First-principles data

1. underdense amorphous InGaZnO4 of density 5.53 g/cm³, In atom (neighbours O at 2.04, 2.05, 2.05 and 2.16 Å; nearest metal Zn at 3.21 Å; 2.32 Å from the defect) at an O vacancy (charge +2; the missing O was bonded to 3 In and 1 Ga; nearest metals Ga at 2.1 Å, In at 2.3 Å, In at 2.6 Å, In at 2.6 Å and Ga at 3.3 Å): HSE06 ΔSCF on r2SCAN geometries (remark: not checked against measurements; a learned potential made the glass; includes a lasting rearrangement of the glass; without the cell's charged background, about 0.2 eV higher per unit of positive charge) In 3d core-level shift (CLS) from the mean In binding energy in the pristine film 0.71 eV
2. dried amorphous SiO2, with strained, exposed Si and 1.4 free OH per nm², C atom (in C3H7O; bonded to H, O and 2 C) of reacted iPrOH (split into C3H7O (on Si) and H (on O)), coverage 0.69 per nm²: r2SCAN on r2SCAN+rVV10 geometries (remark: one small patch, and a learned potential made the glass; the surface is metastable, as it has a lower form; other products may be lower) Q_Bader of C (ground state) 0.49 e, Bader charge on core-ionised C, counting the hole's positive charge -0.59 e, Bader electrons gained by the adsorbate upon core-hole creation (overestimates the charge transfer) 0.10